First-principles data

PBEsol on r2SCAN geometries predicts that Sb_Nb in a-Ni60Nb40 (average over sites) (remark: the same calculation in r2SCAN missed its lab check; a learned potential made the glass; only 1 site gave a value; sites were chosen for an easy hop of the host's atom) has an activation energy of the vacancy hop relative to Nb's own (barrier difference less binding) of -0.40 eV.
r2SCAN+rVV10 gives single V atom on freestanding GaSe monolayer with one Se vacancy in the top Se layer (relaxed adsorption geometry, approach from above, periodic sheet of 63 atoms) a highest filled level relative to the vacuum (on the atom's side) of -5.11 eV and a lowest empty level relative to the vacuum (on the atom's side) of -4.22 eV.
HSE06 + one-dimensional multiphonon theory predicts that N on C's site next to interstitial N in 4H-SiC [P63mc] (on the quasi-cubic site of C, net spin 1 μB at charge +1 and 0 μB at charge 0, in a metastable form at charge 0) (remark: it has rearranged away from the named sites; the carrier changes its orbital on the way; from an extrapolated curve; such values missed their lab check badly, and real capture can be far faster) has a direct multiphonon capture cross-section at 300 K (hole capture at charge 0) of 3.5e-15 cm², a direct multiphonon capture cross-section at 150 K (hole capture at charge 0) of 5e-15 cm², a direct multiphonon capture cross-section at 450 K (hole capture at charge 0) of 2.8e-15 cm², a direct multiphonon capture coefficient at 300 K (hole capture at charge 0) of 3.2e-08 cm³/s and an activation energy of the capture cross-section near 300 K (hole capture at charge 0) of -0.01 eV.
harmonic transition-state theory on rev-vdW-DF2 predicts that HCOOH(ads) → COOH(ads) + H(ads) on Rh(211) with 1.7 nm⁻² of preadsorbed hexafluoroacetylacetonate (1.78 nm² cell, hfac: hexafluoroacetylacetonate) (remark: this method missed its lab check on clean surfaces' barriers; the layer has a lower arrangement that the search missed; the search may have missed a lower arrangement of the layer; any barrier to entering the layer is left out; the saddle is mainly another motion than the bond's breaking) has a log10 of the reaction probability per collision from the gas (300 °C, if the layer doesn't block it) of 0.0.